| Crystal | Symmetry | System | Method | Result |
|---|---|---|---|---|
| Bi₄IO₄P | C2/m, #12 | +1.5% biaxial strain in the (001) plane | DFT-PBEsol | E_strained − E_unstrained 3.315 meV atom⁻¹; average in-plane stress (tensile positive) 1.967 GPa |
| La2FeCoO6 | P-1 | +4.5% uniaxial strain along [100] | MACE-MPA-0 (machine-learned potential) | E_strained − E_unstrained 2.852 meV atom⁻¹; uniaxial normal stress (compression negative) 2.825 GPa |
| alpha-cristobalite O₂Si | P4₁2₁2, #92 | +2% uniaxial strain along [001] | DFT-PBEsol | E_strained − E_unstrained 0.301 meV atom⁻¹; uniaxial normal stress (compression negative) 0.786 GPa |
| MgZnSeTe | Pmm2 | +1.5% biaxial strain in the (001) plane, other dimensions held | PET-OMat-S (machine-learned potential) | E_strained − E_unstrained 3.642 meV atom⁻¹; average in-plane stress (tensile positive) 1.323 GPa |
| LuNi₄Sn | F4̄3m, #216 | +1% biaxial strain in the (001) plane | MACE-MPA-0 (machine-learned potential) | E_strained − E_unstrained 1.039 meV atom⁻¹; average in-plane stress (tensile positive) 1.156 GPa |
| Ba₂O₆TiZr | Fm3̄m, #225 | +1.5% uniaxial strain along [110], other dimensions held | rigid-ion Morse (force field) | E_strained − E_unstrained 2.771 meV atom⁻¹; uniaxial normal stress (compression negative) 4.248 GPa |
| Cd₄SSe₂Te | P3m1, #156 | -1% biaxial strain in the (0001) plane | Stillinger-Weber (force field) | E_strained − E_unstrained 1.781 meV atom⁻¹; average in-plane stress (tensile positive) -1.034 GPa |
| GeO₈SiZr₂ | I4̄, #82 | -1% biaxial strain in the (001) plane | rigid-ion Morse (force field) | E_strained − E_unstrained 4.010 meV atom⁻¹; average in-plane stress (tensile positive) -6.371 GPa |
| wurtzite MgTe | - | +0.8% biaxial strain in the (11-20) plane | r2SCAN+rVV10 | E_strained − E_unstrained 0.754 meV atom⁻¹; average in-plane stress (tensile positive) 0.471 GPa |
| GeSb2Te4 | - | sheet, +0.75% biaxial strain in its plane | MS2 | E_strained − E_unstrained 0.711 meV atom⁻¹; mean in-plane 2D stress (positive = tensile) 0.867 N/m |
| As₂CdGe | Aem2, #39 | -0.8% biaxial strain in the (100) plane | PET-MAD-S 1.6 (machine-learned potential) | E_strained − E_unstrained 1.049 meV atom⁻¹; average in-plane stress (tensile positive) -0.852 GPa |
| CN₃Nb₃Zr | Pm, #6 | +2.4% biaxial strain in the (001) plane | CHGNet 0.3.0 (machine-learned potential) | E_strained − E_unstrained 13.14 meV atom⁻¹; average in-plane stress (tensile positive) 7.519 GPa |
| HfSeTe | - | 2D form, +2% biaxial strain in its plane | DFT-PBE | E_strained − E_unstrained 5.805 meV atom⁻¹; mean in-plane 2D stress (positive = tensile) 1.195 N/m |
| HfRe₂ | P6₃/mmc, #194 | -0.75% biaxial strain in the (0001) plane | SevenNet-l3i5 (machine-learned potential) | E_strained − E_unstrained 0.998 meV atom⁻¹; average in-plane stress (tensile positive) -1.294 GPa |
| Ca₃F₈Mg | Cmmm, #65 | -3% biaxial strain in the (010) plane, other dimensions held | DFT-PBEsol | E_strained − E_unstrained 17.59 meV atom⁻¹; average in-plane stress (tensile positive) -7.975 GPa |
| Cr3Si-type AlMo₃ | - | +2.4% biaxial strain in the (001) plane | PET-OMAD-S (machine-learned potential) | E_strained − E_unstrained 25.32 meV atom⁻¹; average in-plane stress (tensile positive) 10.87 GPa |
| MoP | P-6m2 | +2% biaxial strain in the (10-10) plane, other dimensions held | SevenNet-l3i5 (machine-learned potential) | E_strained − E_unstrained 18.34 meV atom⁻¹; average in-plane stress (tensile positive) 9.567 GPa |
| ordered Hf₀.₅Zr₀.₅N | P4/mmm, #123 | +3% biaxial strain in the (100) plane, other dimensions held | PET-OMAD-S (machine-learned potential) | E_strained − E_unstrained 35.66 meV atom⁻¹; average in-plane stress (tensile positive) 15.57 GPa |
| FeSbO4 | F222 | +2.4% biaxial strain in the (100) plane, other dimensions held | DFT-PBE | E_strained − E_unstrained 14.48 meV atom⁻¹; average in-plane stress (tensile positive) 7.117 GPa |
| BiITe | - | 2D form, +0.75% biaxial strain in its plane | DFT (LDA) | E_strained − E_unstrained 0.763 meV atom⁻¹; mean in-plane 2D stress (positive = tensile) 0.294 N/m |
| ordered In₀.₅Al₀.₅N | P3m1, #156 | -1.5% uniaxial strain along [0001] | PET-OMat-S (machine-learned potential) | E_strained − E_unstrained 2.668 meV atom⁻¹; uniaxial normal stress (compression negative) -4.216 GPa |
| orthorhombic-I HfO₂ | Pbca, #61 | -0.8% biaxial strain in the (001) plane | DFT-PBEsol | E_strained − E_unstrained 2.232 meV atom⁻¹; average in-plane stress (tensile positive) -3.713 GPa |
| InN₁₂Sc₂Y₉ | C2/m, #12 | +3% uniaxial strain along [001] | PET-OMat-S (machine-learned potential) | E_strained − E_unstrained 11.09 meV atom⁻¹; uniaxial normal stress (compression negative) 8.483 GPa |
| Au2P3 | C2/m | +4.5% uniaxial strain along [001], other dimensions held | PET-OMat-S (machine-learned potential) | E_strained − E_unstrained 13.35 meV atom⁻¹; uniaxial normal stress (compression negative) 4.716 GPa |